Calculated properties

| Compound | Space group | Case | Theory | Remark | Result | expt. |
|---|---|---|---|---|---|---|
| Ni₂Ag₂Sn₃ | No. 38 | - | DFT-LDA | - | mean density of states in a window of roughly ±0.2 eV centred on EF 0.521 states/eV per atom | - |
| GeSnS₂Te₂ | No. 164 | - | rev-vdW-DF2 | - | heat of formation -0.21 eV atom⁻¹ | - |
| CsNa₂TaSe₃O | No. 8 | pressurized to 3 GPa | HSE06 hybrid DFT | - | calculated Eg^dir 3.614 eV; hole conductivity effective mass (directional harmonic mean) 1.029 m₀ | - |
| Pb₂RuTaO₆ | No. 123 | +1% isotropic strain within the (110) plane | GGA-PBEsol | - | volume 12.9 Å³ per atom | - |
| PdPt₄ | No. 12 | - | EAM (force field) | - | volume 14.9 Å³ per atom | - |
| CaTiPb₂O₆ | No. 216 | - | SevenNet-l3i5 (machine-learned potential) | without LO-TO splitting | ω_max(Γ) 793 cm^-1 | - |
| SrMn₇O₁₂ | No. 204 | -3% isotropic strain within the (001) plane | SevenNet-0 (machine-learned potential) | - | volume 10.5 Å³ per atom | - |
| RbYIn2Br6 | R3 | +0.8% biaxial strain in the (10-10) plane | HSE06 hybrid DFT | - | calculated band gap 4.11 eV | - |
| Sc₄Bi₂PSe | No. 123 | - | HSE06 hybrid DFT | - | calculated band gap 0.00 eV | - |
| RbTlF₂ | No. 38 | - | optB88-vdW | doubtful: it relaxed to a cell whose proportions differ from the given one's by over 8% | heat of formation -2.43 eV atom⁻¹ | - |
| Fe₅CoNi₂ | No. 139 | - | r2SCAN meta-GGA | - | net spin moment 2.09 μB per atom | - |
| Sn5Se4Te | I4/mmm | - | HSEsol | - | calculated band gap 0.00 eV | SnSe0.8Te0.2 (alloy, Pnma): optical gap 0.6 eV (298 K, Te content approximately 20%, near solubility limit) |
| VNiGe | P-6m2 | +1.5% shear strain between [0001] and [1-100] | r2SCAN meta-GGA | - | mean density of states in a window of roughly ±0.2 eV centred on EF 0.999 states/eV per atom; average band velocity magnitude at EF 1.907 10⁵ m/s; energy difference ΔE with respect to the unstrained lattice 0.695 meV atom⁻¹; shear stress τ 1.176 GPa | - |
| CoAu₃In₃Sn | No. 25 | antiferromagnetic order between adjacent (100) planes | GGA-PBEsol | - | density ρ 11.90 g/cm3; mean distance to the closest neighbouring atom 2.714 Å | - |
| LiAgCrO₄ | No. 82 | +1.2% uniaxial strain parallel to [001] | G0W0+BSE | - | exciton binding energy (lowest direct state) 1.433 eV; lowest dipole-allowed exciton energy 3.254 eV; optical absorption threshold at 10 per micron 3.335 eV; 589 nm reflectivity 10.17 %; real part of the complex refractive index at 589 nm 1.937 | - |
| MgCd₂Zn₄Te₇ | No. 160 | pressurized to 1 GPa | GGA-PBEsol | - | hole conductivity effective mass (directional harmonic mean) 0.242 m₀ | - |